r2SCAN+rVV10 predicts that the 2-cation-layer unsupported (112) slab of anatase TiO2 (space group I41/amd) (uncovered surfaces) (remark: not checked against measurements; the film left that phase as it relaxed, and what it became depends on the search; these methods wrongly put other TiO2 phases below rutile) has a ΔE vs. bulk rutile (P42/mnm) of 813.1 meV per cation.